Computed values

| formula | space group | theory | remark | mixing energy relative to In2GaAs3 and Al2GaAs3 in the Imm2 structure [meV/atom] |
|---|---|---|---|---|
| triclinic Al3As6Ga2In | P1, No. 1 | PBE+D3 | doubtful: it includes the strain energy of another functional's geometry | 4.214 |
| triclinic AlAs6Ga2In3 | P1, No. 1 | PBEsol | - | 3.434 |